Simulation summary

compound	space group	theory	remark	formation energy [eV per atom]
Cu2Ti	P6/mmm, No. 191	r2SCAN+D3(BJ)-ATM	-	-0.1
Co4Zr3Ge4	Immm, No. 71	SevenNet-0 (machine-learned potential)	-	-0.7
Y5LaAs6	C2/m, No. 12	BEEF-vdW	doubtful: it includes the strain energy of another functional's geometry	-1.5
PtCaP	P6_3/mmc, No. 194	mBEEF	doubtful: it includes the strain energy of another functional's geometry	-1.2
In3AuCa3Si2	P-62m, No. 189	optB88-vdW	doubtful: it includes the strain energy of another functional's geometry	-0.6
NbSeI	F-43m, No. 216	PET-MAD-S 1.6 (machine-learned potential)	-	-1.0
FeNbS5	P2_1/m, No. 11	r2SCAN+rVV10	doubtful	-0.8
Al3NiCoRh	P3m1, No. 156	HSE	doubtful	-0.9
ordered Ta0.5Nb0.5PtSi	Pmn2_1, No. 31	PET-OMat-S (machine-learned potential)	-	-0.8
CuScCaSrO6	F-43m, No. 216	GGA-PBEsol	-	-2.1
RuCaBN	P4/nmm, No. 129	r²SCAN	-	-0.8
Pd4PtTa2	C2/m, No. 12	r2SCAN+rVV10+SOC	doubtful: it includes the strain energy of another functional's geometry	-0.5